When H-capped Si₀.₅Ge₀.₅(100)-(2×1) (one H per dimer atom) after uptake of 0.8 HF per nm² (lateral cell area of 1.23 nm²) is calculated with r2SCAN+rVV10 (remark: a rebuilt layer, which a real surface needn't reach; one random arrangement of the alloy), the number of broken back bonds in the cell is 1.